DFT results

Mn2N in P-31m / HSE / density of states N(E) averaged over approximately E_F ± 0.2 eV 0.094 states/eV per atom / spin polarization near the Fermi level 66.73 % / maximum site-projected spin moment 4.164 μB [experimental value: Mn2N (orthorhombic, Pbcn): ordered moment 1.6 μB (for Mn, 120 K)]
monoclinic Co3RuAl2 in Cm, on the lattice of Co3NiAl2 / HSE (remark: doubtful: the cell isn't fully relaxed) / density of states N(E) averaged over approximately E_F ± 0.2 eV 0.151 states/eV per atom / spin polarization near the Fermi level 92.45 % / maximum site-projected spin moment 1.771 μB